First-principles data

## sodium tricyanomelaminate trihydrate (No. 190)
r2SCAN+rVV10 results
remark: without LO-TO splitting
highest optical phonon frequency at Γ: 3761 1/cm

## Ca3SiO (Imma), holes
HSE06 + SOC results
(PF/τ)_max (300 K): 9.1 ×10¹⁰ W/(m K² s)
(PF/τ)_max (600 K): 26 ×10¹⁰ W/(m K² s)
(PF/τ)_max (900 K): 45 ×10¹⁰ W/(m K² s)

## CaN4SrTi2 (No. 99)
DFT (r2SCAN) results
root-mean-square displacement of Sr along one axis at 298 K: 0.079 Å
root-mean-square displacement of Ca along one axis at 298 K: 0.102 Å
root-mean-square displacement of Ti along one axis at 298 K: 0.061 Å
root-mean-square displacement of N along one axis at 298 K: 0.089 Å

## CoTi(PO4)2 (P-1)
r2SCAN+U results
root-mean-square displacement of Co along one axis at 0 K: 0.045 Å
root-mean-square displacement of Ti along one axis at 0 K: 0.038 Å
root-mean-square displacement of P along one axis at 0 K: 0.040 Å
root-mean-square displacement of O along one axis at 0 K: 0.056 Å